Ca2PbSnTe4 (P4/mmm) | HSE06 | formation enthalpy -1.10 eV per atom
MgZr4O9 (C2/m) | r²SCAN | formation enthalpy -3.57 eV per atom
ScHf4TaGe4 (P4/m) | r²SCAN | formation enthalpy -0.72 eV per atom
Sr2FeAlO6 (P4/mmm) | r²SCANh | formation enthalpy -2.57 eV per atom
BaCaSi (Pnma) | r²SCAN+rVV10 | formation enthalpy -0.55 eV per atom
Ta5Mo11 (Pm) | r²SCAN | formation enthalpy -0.12 eV per atom
Sc3MgIn4 (I4/mmm) | r²SCAN | formation enthalpy -0.47 eV per atom
cubic NaMn7O12 | r²SCAN | formation enthalpy -2.07 eV per atom